With r2SCAN+D3(BJ), we obtain for GaInSTe in P-3m1, no. 164 a formation energy of -0.48 eV/atom.

Calculations on CdZnHf10 in I4/mmm, no. 139 with optB88-vdW (remark: doubtful: it includes the strain energy of another functional's geometry) yield a formation energy of -0.01 eV/atom.

Calculations on Hf2NbN2 in R3m with TPSS (remark: doubtful: it includes the strain energy of another functional's geometry) yield a formation energy of -1.15 eV/atom.

With MACE-MPA-0 (machine-learned potential), we obtain for CdPt5P in P4/mmm, no. 123 a formation energy of -0.36 eV/atom.

With r2SCAN+rVV10, we obtain for Ca3BaO4 in Cmmm, no. 65 a formation energy of -3.06 eV/atom.

Calculations on GaPOS3 in P1 with DFT (r2SCAN) yield a formation energy of -0.93 eV/atom.

With optB88-vdW, we obtain for half-Heusler IrTiAs a formation energy of -0.77 eV/atom.

Calculations on Ni2Re in Cmcm, no. 63 with SevenNet-0 (machine-learned potential) yield a formation energy of -0.08 eV/atom.

Calculations on Ca4Po3Te in Pm-3m, no. 221 with DFT-PBEsol yield a formation energy of -1.45 eV/atom.

With SOGGA, we obtain for SnZnZrAl in Pmmm, no. 47 a formation energy of -0.38 eV/atom.

With DFT (LDA), we obtain for AuCs5O2S in P4/mmm, no. 123 a formation energy of -1.18 eV/atom.

With PET-OMAD-S (machine-learned potential), we obtain for AlB3N3As in R3m, no. 160 a formation energy of -0.55 eV/atom.

Calculations on In2GaN2As in P3m1 with MACE-MPA-0 (machine-learned potential) yield a formation energy of -0.04 eV/atom.

Calculations on SnCaSe2 in R-3m, no. 166 with RPA@r2SCAN yield a formation energy of -1.30 eV/atom.

Calculations on In2Zn2PtPdTi2 in P-4m2, no. 115 with hybrid DFT (HSE06) yield a formation energy of -0.47 eV/atom.

With MACE-MPA-0 (machine-learned potential), we obtain for Pt2Nb5Ta3 in Amm2, no. 38 a formation energy of -0.24 eV/atom.

With DFT-PBEsol, we obtain for Pb6S2Se3Te in P2/m a formation energy of -0.51 eV/atom.

With PET-MAD-S 1.6 (machine-learned potential), we obtain for BiK2Cs in Immm, no. 71 a formation energy of -0.54 eV/atom.

Calculations on AlInPt2Cd4 in P-6m2, no. 187 with PET-OMAD-S (machine-learned potential) yield a formation energy of -0.35 eV/atom.

With MS2, we obtain for MoGe2C3 in P3m1, no. 156 (remark: doubtful: it includes the strain energy of another functional's geometry) a formation energy of 0.60 eV/atom.

With r2SCAN+rVV10, we obtain for Co2MoB2 in I4/mmm, no. 139 a formation energy of -0.25 eV/atom.

With MACE-MPA-0 (machine-learned potential), we obtain for Hf2La2O5Se2 in I4/mmm, no. 139 a formation energy of -3.25 eV/atom.

Calculations on Al3In3As3N2Sb in Cm, no. 8 with DFT (r2SCAN) yield a formation energy of -0.35 eV/atom.

With RPA@r2SCAN, we obtain for Hf2CdC in R3m a formation energy of -0.57 eV/atom.